At the HSE06 level, Ag interstitial near the amorphous HfO2/amorphous In3GaZn2O8 interface (0.5 Å into the amorphous In3GaZn2O8 from interface 2, bonded to 4 O at charge +3, bonded to 3 O + 1 Zn at charge +1) (remark: one site in one model) shows a net spin moment (charge state +1) of 0.00 μB, a length of the Ag atom's shortest bond, to O (charge state +1) of 2.181 Å and an intrinsic atomic orbital (IAO) charge of the Ag atom (charge state +1) of 0.73 e. According to r2SCAN+rVV10, Mn single atom on pristine 2D hexagonal bilayer SiO2, free-standing (transition-state structure for through-plane migration across the sheet) has a deformation energy of the sheet of 0.17 eV. At the B3LYP-D4/C-PCM level, the second transition state in the aqueous oxidation of the Si-Si bond of SiH2(SiH3)-SiH3 (a cluster model of silicon) by HO2⁻ (3 further explicit waters, etchant at 1 mol/L, multistep oxidation; at this point: Si-O forms, Si-Si breaks and O-O breaks) shows a Si-Si distance (bond to the leaving group) of 2.506 Å, a magnitude of the imaginary frequency of 404 cm-1, a Si-O distance (forming bond) of 2.617 Å and an angle between the forming bond and the bond to the leaving group of 40 degrees. According to PBEsol ΔSCF on r2SCAN+rVV10 geometries, a Cl atom (in Cl2Zr; bonded to Zr; accepting an H bond from O) of the adsorbed product of the step O-H* + O-ZrCl3* → (O)2ZrCl2* + HCl (earlier: ZrCl4 binds at O-H and loses Cl as HCl) on hydroxylated α-Al2O3(0001) surface with 15.3 bridging OH groups per nm² (at a coverage of 0.73/nm²) (remark: its lab check passed, but had no case like this; the product may have lower forms) has a core-level Cl 2p3/2 binding energy (from the vacuum level of the adsorbate-free surface, calibrated to one measured line) of 202.73 eV. According to r2SCAN + spin-orbit coupling, NaLuPd6O8 (Pm-3, #200) (DFT-r2SCAN optimised crystal structure) (remark: it has a gap, or nearly one, in some functional, so may be no metal) has a mean Fermi velocity of 1.83 ×10⁵ m/s. At the r2SCAN+rVV10 level, the reaction [C8H18O3P]* + Ru(tmm)(CO)3 → [C8H18O3P]Ru(tmm)(CO)2* + CO (Ru(tmm)(CO)3 = tricarbonyl(trimethylenemethane)ruthenium) at a full inhibitor layer of octylphosphonic acid (bound by OctPO3H2 + OH* → PC8H18O3* + H2O; 0.7 per nm²) on methylated amorphous SiO2 (a model of SiOCH), with 2.8 Si-CH3 and 1.4 OH per nm² (1.45 nm² cell) (remark: not checked against measurements; one patch of a glass that a learned potential made; the separated products may be too high; the slab may have a lower form) shows a reaction energy (from the separated reactants to the separated products) of 1.17 eV. At the r²SCAN level, wurtzite GaN with B on 16.7% of the cation sites ((0001) film at -1% biaxial strain, one quasi-random Ga40B8N48 cell, single domain) (remark: not checked against measurements) shows an elastic constant C11 of 425 GPa, an elastic constant C12 of 156 GPa, an elastic constant C13 of 103 GPa, an elastic constant C33 of 421 GPa and an elastic constant C44 of 108 GPa. According to PBEsol, polar orthorhombic ZrO2 (space group Pca2₁) (epitaxial constraint: polar phase (001), biaxial strain -3%, orientation chosen by lowest energy for this phase) (remark: not checked against measurements) has a shortest edge of the pseudocubic cell of 4.899 Å, a middle edge of the pseudocubic cell of 5.099 Å and a longest edge of the pseudocubic cell of 5.313 Å.